Computed values

GGA-PBEsol gives orthorhombic CoPt2Ni in Cmmm, #65 a ΔE_f of -0.08 eV/atom.

GGA-PBEsol gives orthorhombic Ga2AlAsSb2 in Cmc2_1, #36 a ΔE_f of -0.15 eV/atom.

PBE+D3(BJ) predicts that tetragonal InAl2As3 in I-4m2, #119 (remark: doubtful: it includes the strain energy of another functional's geometry) has a ΔE_f of -0.32 eV/atom.

PBE+D3(BJ) predicts that orthorhombic ordered Cd0.75Zn0.25Te0.5Se0.5 in Cmm2, #35 (remark: doubtful: it includes the strain energy of another functional's geometry) has a ΔE_f of -0.45 eV/atom.

r2SCAN+D3(BJ) gives Sn3SiGe2O12 in P2 (remark: doubtful: it includes the strain energy of another functional's geometry) a ΔE_f of -1.83 eV/atom.

SevenNet-0 (machine-learned potential) gives InGa2SbAs2 in P3m1 a ΔE_f of -0.22 eV/atom.

r²SCAN gives rhombohedral Sc4In3N7 in R-3m, #166 (remark: doubtful: it includes the strain energy of another functional's geometry) a ΔE_f of -1.23 eV/atom.

r²SCAN gives h-WO3 in P6/mmm, #191 a ΔE_f of -2.27 eV/atom. In the lab, WO3 (yellow, P21/c) shows a formation enthalpy of -200.8 kcal/mol (298 K).

GGA-PBE gives a two-dimensional structure of orthorhombic WTe2 (1 layer thick) (remark: doubtful: it includes the strain energy of another functional's geometry) a ΔE_f of -0.08 eV/atom.

DFT-LDA predicts that zincite (ZnO) has a ΔE_f of -1.74 eV/atom. In the lab, it shows a formation enthalpy of -83.17 kcal/mol (powder, 298 K, inactive, BET 0.5 m2/g).

SevenNet-0 (machine-learned potential) gives monoclinic ZnGeO3 in C2/m, #12 a ΔE_f of -1.58 eV/atom.

DFT-LDA gives Ca2ZrTiO6 in I4/m a ΔE_f of -3.61 eV/atom.

rSCAN gives rhombohedral LuAlO3 in R3c, #161 (remark: doubtful: it includes the strain energy of another functional's geometry) a ΔE_f of -3.55 eV/atom.

PET-OMat-S (machine-learned potential) gives hexagonal WN in P6_3mc, #186 a ΔE_f of -0.17 eV/atom. As measured, WN (δ, WC-type, P-6m2) has a formation enthalpy of -24.5 kJ/mol (298 K).

r²SCAN gives Al4BAs4Sb in Cm a ΔE_f of -0.33 eV/atom.

PBE+D3(BJ) predicts that InGa5Te6 in Cm has a ΔE_f of -0.30 eV/atom.